Simulation summary

When YbIr2 (Fd-3m) is calculated with hybrid DFT (HSE06), the N(E) within ~0.4 eV of EF is 0.516 states/eV per atom.
We ran r2SCAN+D3(BJ) on the neutral point defect Se(W) (next to 2 S and 4 Se) in ordered W0.4Mo0.6S0.8Se1.2 (Cm) (30 atoms/cell) and found that its average outward relaxation of the first-neighbor shell around the defect is 0.115 angstrom and its maximum change in position of a host atom is 0.222 angstrom.
When the ordered Sr0.5Ca1.5Zn (110) surface (P4mm) (5.3 Å slab) is calculated with DFT (r2SCAN), the calculated bandgap is 0.00 eV.
When the point defect Y(La) (site 4 of 4) in Ba3La4O9 (R3) (1 of 8 replaced) is calculated with MACE-MPA-0 (machine-learned potential), the ΔE_sub is -0.53 eV.
We ran DFT (LDA) on a sheet of AlPSe3 (R3) (2 ML) (remark: doubtful) and found that its CBM depth below vacuum is 4.27 eV.
We ran MACE-MPA-0 (machine-learned potential) on the point defect Zn(Si) (site 1 of 2) in coesite (SiO2) (1 of 8 replaced) and found that its ΔE_sub is 8.69 eV.
We ran r2SCAN+rVV10 on the point defect Re(Ag) in chalcopyrite AgAlTe2 (1 of 8 replaced) and found that its total spin magnetic moment of the cell is 2 μB and its highest spin magnetic moment among all atomic sites is 1.238 μB.
When ordered Ba2Si0.5Ge0.5 (R-3m) is calculated with DFT-PBEsol, the ΔEf is -0.40 eV atom⁻¹.
We ran hybrid DFT (HSE06) on a neutral Mn-on-As antisite in RbMnAs (P4/nmm) (24-atom cell) (remark: doubtful: this method may have relaxed the cell to another structure than the given one) and found that its N(E) within ~0.4 eV of EF is 0.207 states/eV per atom, its DOS spin polarization near EF is 2.02 %, its total spin magnetic moment of the cell is 4.002 μB and its highest spin magnetic moment among all atomic sites is 4.106 μB.
We ran DFT-PBEsol on Cr4BC (Fdd2) and found that its N(E) within ~0.4 eV of EF is 0.780 states/eV per atom and its ΔE_mix vs. Fddd Cr2B and Fddd Cr2C is -17.87 meV per atom.
When Cu3Au2Sn (C2) is calculated with PET-OMAD-S (machine-learned potential), the transverse sound velocity vt of the polycrystalline aggregate is 1.422 km s⁻¹ and the elastic Debye temperature θD is 194.4 K.
We ran MVS on the point defect Br(Se) (next to 1 Mo and 2 Re) in a sheet of TaMoReSe6 (1 of 18 replaced) and found that its total spin magnetic moment of the cell is 1 μB and its highest spin magnetic moment among all atomic sites is 0.459 μB.
When the GdPdSb2 (101) surface (P4/nmm) (8.0 Å slab) is calculated with DFT-PBEsol, the calculated bandgap is 0.00 eV.
When Ta2Au (I4/mcm) is calculated with DFT (r2SCAN), the N(E) within ~0.4 eV of EF is 0.752 states/eV per atom.
We ran TASK on the K2IrCl2Br4 (001) surface (C2/m) (17.5 Å slab) and found that its work function Φ is 5.96 eV.
We ran PET-OMAD-S (machine-learned potential) on Zr2NbPd (P4/mmm) and found that its bulk modulus is 127 GPa.
When the BaRh2Si2 (010) surface (P21/c) (6.6 Å slab) is calculated with DFT (r2SCAN), the work function Φ is 3.46 eV.
When ScAuIn (P63/mmc) is calculated with PET-OMat-S (machine-learned potential), the volume is 20.7 Å3/atom.
We ran DFT (r2SCAN) on the neutral point defect Ti(La) in LaYTiO5 (P1) (32 atoms/cell) (remark: doubtful: the cell isn't fully relaxed) and found that its total spin magnetic moment of the cell is 1 μB and its highest spin magnetic moment among all atomic sites is 0.388 μB.
We ran revPBE0 on Mg11MnB4N12 (Amm2) (large pair separation) and found that its calculated widest gap in the density of states around EF is 2.113 eV, its calculated gap between the highest occupied and lowest unoccupied levels is 2.113 eV, its total spin magnetic moment of the cell is 10 μB and its highest spin magnetic moment among all atomic sites is 4.102 μB.
When the (001) surface of LaFeSi2 (Cmcm) (8.0 Å film) is calculated with hybrid DFT (HSE06), the calculated bandgap is 0.00 eV.
When the orthorhombic perovskite NaFeF3 (100) surface (5.7 Å slab) is calculated with HISS (remark: doubtful: this k-mesh is coarse for a metal), the CBM depth below vacuum is 1.80 eV.
We ran PET-OMat-S (machine-learned potential) on Pd6Cu2Ge (C2/m) and found that its ΔEf is -0.23 eV atom⁻¹.
When Cs2AgBiCl6 (I4/m) is calculated with DFT-PBEsol, the bulk modulus is 29 GPa.